First-principles data

C1 Hf3 N3 Zr1 in Pm-3m, no. 221
functional: LDA
formation energy per atom: -1.95 eV atom⁻¹